Calculated properties

Formula; Symmetry; System; Method; Remark; Result
Mg2RhSi; P63/mmc; (10-10) surface, 10.8 Å film; DFT-PBEsol; -; E_surf 1.75 J/m²
Cu8GeSi3; I4mm, tetragonal; -; PET-OMAD-S (machine-learned potential); -; formation enthalpy -0.02 eV/atom
Pt6WZn; P4/mmm, tetragonal; neutral W vacancy, 32-atom cell, from the pure elements; DFT-HSE06; doubtful: it includes the strain energy of another functional's geometry; E_form 1.15 eV
Ge4Ir3Pt; Pm, monoclinic; -; vdW-DF-cx; -; near-Fermi-level density of states (DOS, window half-width ≈ 0.4 eV) 0.371 states/eV per atom
AlCaGa3; I4mm, tetragonal; neutral Al vacancy, 25-atom cell, from the pure elements; DFT-HSE06; doubtful: it includes the strain energy of another functional's geometry; E_form 0.48 eV
F6MoNa(001) surface; Fm-3m, cubic; 8.3 Å film; DFT-HSE06; -; total magnetic moment per atom 0.12 μB per atom
Ge4Ni4Pd3; Imm2, orthorhombic; Sb substituting for Ge (9-fold site), 1 in 12; rev-vdW-DF2; -; near-Fermi-level density of states (DOS, window half-width ≈ 0.4 eV) 0.436 states/eV per atom
Ge2MnSe4; R-3m, rhombohedral; -; rVV10; -; "near-Fermi-level density of states (DOS, window half-width ≈ 0.4 eV) 0.485 states/eV per atom; spin polarization P close to the Fermi level -4.14 %; maximum site-projected spin moment 3.086 Bohr magnetons"
orthorhombic LaYO3; Pnma; (100) surface, 9.1 Å film; HISS; -; theoretical bandgap 4.89 eV
Ir2Si2Y; Cmme, orthorhombic; Hf substituting for Y, 1 in 6; DFT-PBEsol; -; near-Fermi-level density of states (DOS, window half-width ≈ 0.4 eV) 0.449 states/eV per atom
CGe2Si5; Cm, monoclinic; B substituting for Si (site 4 of 5), 1 in 30; BEEF-vdW; -; near-Fermi-level density of states (DOS, window half-width ≈ 0.4 eV) 0.103 states/eV per atom
Ti5Co7; P-3m1; -; DFT-r2SCAN; doubtful; lowest optical phonon frequency at Γ (imaginary shown as negative) 78.26 cm⁻¹
CGa2Ti6(111) surface; Fm-3m, cubic; 9.4 Å film; DFT-PBEsol; -; "average nearest-neighbor distance 2.229 angstrom; slab thickness between the outermost nuclei 7.123 angstrom; minimum nearest-neighbour distance 2.033 angstrom"
Mg2CdS2Se; Cmc21; (010) surface, 10.7 Å film; DFT-r2SCAN; -; E_vac − E_VBM 6.41 eV
Li2HgHF6; C2/m; -; PET-MAD-S 1.6 (machine-learned potential); -; lowest optical phonon frequency at Γ (imaginary shown as negative) 112.2 cm⁻¹
Ge6Si9Sb; C2/m; far pair; DFT-r2SCAN; -; minimum Sb–Sb separation 4.550 angstrom
YAuSi; P63/mmc; neutral Au-on-Si antisite, 24-atom cell, from the pure elements; r²SCAN+D3(BJ)-ATM+SOC; doubtful: it includes the strain energy of another functional's geometry; E_form 0.82 eV
Ag5Mg2Pd5; C2/m, monoclinic; -; EAM (force field); doubtful: it relaxed to a cell whose proportions differ from the given one's by over 8%; volume per atom 16.7 A^3/atom
Ag3Cu; P4/nmm; (100) surface, 4.3 Å film; DFT-HSE06; doubtful; work function 4.09 eV
PV3; I-4, tetragonal; neutral C at an interstitial site, 32-atom cell; DFT-PBEsol; -; near-Fermi-level density of states (DOS, window half-width ≈ 0.4 eV) 0.833 states/eV per atom
FeGaIrTi(110) surface; F-43m, cubic; 6.3 Å film; DFT-r2SCAN; doubtful; total magnetic moment per atom 0.43 μB per atom
AlB2; -; film with its surfaces parallel to the (10-11) planes, about 10 Å thick, with Ti for the outermost Al; DFT-PBEsol; -; "average nearest-neighbor distance 1.899 angstrom; out-of-plane distance between the outermost atoms 8.502 angstrom; distance from a substituent to the closest unsubstituted atom of the slab 2.271 angstrom"
Ta4CoP; P4/mcc; C substituting for P, 1 in 4; BEEF-vdW; -; near-Fermi-level density of states (DOS, window half-width ≈ 0.4 eV) 0.795 states/eV per atom
BaAuSn3; I4mm; (100) surface, 7.5 Å film; DFT (LDA); -; work function 3.71 eV
Mn2CoSn3; Cmmm; Bi substituting for Sn (site 2 of 2), 1 in 18; DFT-r2SCAN; -; "near-Fermi-level density of states (DOS, window half-width ≈ 0.4 eV) 0.527 states/eV per atom; spin polarization P close to the Fermi level -13.12 %; total spin magnetic moment of the cell 49.72 Bohr magnetons; maximum site-projected spin moment 3.638 Bohr magnetons"
AlCo3Sc2; -; film with its surfaces parallel to the (10-10) planes, about 9 Å thick (on the ordered crystal's own axes); GAM; doubtful; work function 3.31 eV
β-BH4K(001) surface; -; 6.5 Å film; DFT-r2SCAN; -; E_surf 0.14 J/m²
Ir3Mn4PtSn4; P-43m, cubic; -; DFT-PBEsol; not the ground state; formation enthalpy -0.06 eV/atom
AgAsGe2P2; Cc, monoclinic; -; DFT-PBEsol; -; "near-Fermi-level density of states (DOS, window half-width ≈ 0.4 eV) 0.143 states/eV per atom; mixing energy relative to AgGe2P3 and AgGe2As3 in the Cc structure 13.95 meV atom⁻¹"
Ru3Si2Ta2; R3m, rhombohedral; neutral antisite Si on the Ru sublattice (site 1 of 3), 28-atom cell; DFT-HSE06; -; "theoretical widest gap in the density of states around E_F 0.417 eV; theoretical energy gap between occupied and unoccupied states 0.000 eV; maximum site-projected spin moment 0.192 Bohr magnetons"
AlAu3In(100) surface; P21/m, monoclinic; 10.8 Å film; DFT (LDA); doubtful: the cells may differ in a second way, such as a distortion that only some of them made, so their differences needn't come from the stated change; work function 4.50 eV
Co2Hf3Si4; C2/m, monoclinic; neutral Co vacancy, 27-atom cell, from the pure elements; SevenNet-0 (machine-learned potential); -; E_form 1.65 eV